When Ba2Ti6O11N2 (Cm) is calculated with r²SCAN + SOC, the valence-band spin splitting is 10 meV and the spin splitting of the conduction band is 0.00 meV.
We ran r²SCAN + SOC on ussingite (Na2AlSi3O8(OH)) and found that its valence-band spin splitting is 0.00 meV, its coefficient α of the SOC-induced valence-band spin splitting is 0.00 eV Å, its spin splitting of the conduction band is 0.00 meV and its conduction-band spin-splitting coefficient α is 0.00 eV Å.
When lacroixite (NaAl(PO4)F) is calculated with r²SCAN + SOC, the valence-band spin splitting is 0.00 meV, the coefficient α of the SOC-induced valence-band spin splitting is 0.00 eV Å, the spin splitting of the conduction band is 0.00 meV and the conduction-band spin-splitting coefficient α is 0.00 eV Å.
We ran r²SCAN + SOC on ordered K1.5Na0.5BeH4 (P-3m1) and found that its valence-band spin splitting is 0.00 meV, its coefficient α of the SOC-induced valence-band spin splitting is 0.00 eV Å, its spin splitting of the conduction band is 0.00 meV and its conduction-band spin-splitting coefficient α is 0.00 eV Å.
We ran r²SCAN + SOC on calomel (mercurous chloride) and found that its valence-band spin splitting is 0.00 meV, its coefficient α of the SOC-induced valence-band spin splitting is 0.00 eV Å, its spin splitting of the conduction band is 0.00 meV and its conduction-band spin-splitting coefficient α is 0.00 eV Å.
When Ag2AlAsSe4 (I-4) is calculated with r²SCAN + SOC, the valence-band spin splitting is 82 meV and the spin splitting of the conduction band is 3 meV.
When LiTa3O8 (C2/c) is calculated with r²SCAN + SOC, the valence-band spin splitting is 0.00 meV, the coefficient α of the SOC-induced valence-band spin splitting is 0.00 eV Å, the spin splitting of the conduction band is 0.00 meV and the conduction-band spin-splitting coefficient α is 0.00 eV Å.
We ran r²SCAN + SOC on Na2CrO4 (sodium chromate) (Cmcm) and found that its valence-band spin splitting is 0.00 meV, its coefficient α of the SOC-induced valence-band spin splitting is 0.00 eV Å, its spin splitting of the conduction band is 0.00 meV and its conduction-band spin-splitting coefficient α is 0.00 eV Å.
We ran r²SCAN + SOC on AgInZrTe3 (P21/m) and found that its valence-band spin splitting is 0.00 meV, its coefficient α of the SOC-induced valence-band spin splitting is 0.00 eV Å, its spin splitting of the conduction band is 0.00 meV and its conduction-band spin-splitting coefficient α is 0.00 eV Å.
We ran r²SCAN + SOC on orthorhombic cordierite Mg2Al4Si5O18 and found that its valence-band spin splitting is 0.00 meV, its coefficient α of the SOC-induced valence-band spin splitting is 0.00 eV Å, its spin splitting of the conduction band is 0.00 meV and its conduction-band spin-splitting coefficient α is 0.00 eV Å.
When CaTeO4 (calcium tellurate) (Pbcn) is calculated with r²SCAN + SOC, the valence-band spin splitting is 0.00 meV, the coefficient α of the SOC-induced valence-band spin splitting is 0.00 eV Å, the spin splitting of the conduction band is 0.00 meV and the conduction-band spin-splitting coefficient α is 0.00 eV Å.
We ran r²SCAN + SOC on Rb2Be2Si2O7 (Pnn2) and found that its valence-band spin splitting is 0.00 meV and its spin splitting of the conduction band is 0.00 meV.
We ran r²SCAN + SOC on RbAl3P6O20 (C2221) and found that its valence-band spin splitting is 0.00 meV and its spin splitting of the conduction band is 0.00 meV.
When Sr3BN3 (P4/mmm) is calculated with r²SCAN + SOC, the valence-band spin splitting is 0.00 meV, the coefficient α of the SOC-induced valence-band spin splitting is 0.00 eV Å, the spin splitting of the conduction band is 0.00 meV and the conduction-band spin-splitting coefficient α is 0.00 eV Å.
We ran r²SCAN + SOC on FrPaB2O6 (Pmn21) and found that its valence-band spin splitting is 17 meV, its coefficient α of the SOC-induced valence-band spin splitting is 0.14 eV Å, its spin splitting of the conduction band is 6 meV and its conduction-band spin-splitting coefficient α is 0.07 eV Å.
We ran r²SCAN + SOC on Bi2MgPdO6 (P21/c) and found that its valence-band spin splitting is 0.00 meV, its coefficient α of the SOC-induced valence-band spin splitting is 0.00 eV Å, its spin splitting of the conduction band is 0.00 meV and its conduction-band spin-splitting coefficient α is 0.00 eV Å.